First-principles data

Compound, Symmetry, System, Theory, Remark, Result
beta-Si3N4, -, "C-for-Si substitution, net charge 0 e", r2SCAN meta-GGA, such values missed their lab check, "initial-state E_B(defective) − E_B(pristine) for N 1s, averaged over 4 atoms 1.5 Å from the defect center 0.70 eV; initial-state E_B(defective) − E_B(pristine) for Si 2p, averaged over 2 atoms 2.8 Å from the defect center 0.07 eV; initial-state E_B(defective) − E_B(pristine) for Si 2p, averaged over 2 atoms 2.9 Å from the defect center 0.11 eV; initial-state E_B(defective) − E_B(pristine) for Si 2p, averaged over 4 atoms 3.0 Å from the defect center 0.09 eV; initial-state chemical shift of the nitrogen 1s binding energy for one atom 3.2 Å from the centre of the defect, referenced to the perfect lattice -0.17 eV; initial-state chemical shift of the nitrogen 1s binding energy for one atom 3.3 Å from the centre of the defect, referenced to the perfect lattice -0.10 eV"
wurtzite AlN, No. 186, "vacancy on the N sublattice adjacent to an O-for-N substitution, net charge -2 e", r2SCAN meta-GGA, such values missed their lab check, "initial-state E_B(defective) − E_B(pristine) for N 1s, averaged over 2 atoms 2.8 Å from the defect center -1.22 eV; initial-state chemical shift of the nitrogen 1s binding energy for one atom 3.6 Å from the centre of the defect, referenced to the perfect lattice -0.94 eV; initial-state E_B(defective) − E_B(pristine) for N 1s, averaged over 2 atoms 3.7 Å from the defect center -1.27 eV; initial-state E_B(defective) − E_B(pristine) for N 1s, averaged over 2 atoms 4.0 Å from the defect center -0.58 eV; initial-state E_B(defective) − E_B(pristine) for N 1s, averaged over 2 atoms 4.1 Å from the defect center -0.68 eV; initial-state E_B(defective) − E_B(pristine) for N 1s, averaged over 2 atoms 4.3 Å from the defect center -0.69 eV"
wurtzite GaN, -, "O-for-N substitution adjacent to a Ge-for-Ga substitution, net charge 0 e", r2SCAN meta-GGA, such values missed their lab check, "initial-state E_B(defective) − E_B(pristine) for N 1s, averaged over 2 atoms 2.8 Å from the defect center 0.07 eV; initial-state chemical shift of the nitrogen 1s binding energy for one atom 2.9 Å from the centre of the defect, referenced to the perfect lattice -0.03 eV; initial-state chemical shift of the nitrogen 1s binding energy for one atom 3.0 Å from the centre of the defect, referenced to the perfect lattice 0.21 eV; initial-state E_B(defective) − E_B(pristine) for N 1s, averaged over 4 atoms 3.2 Å from the defect center 0.15 eV; initial-state E_B(defective) − E_B(pristine) for N 1s, averaged over 2 atoms 3.5 Å from the defect center -0.08 eV; initial-state E_B(defective) − E_B(pristine) for N 1s, averaged over 2 atoms 3.7 Å from the defect center -0.23 eV"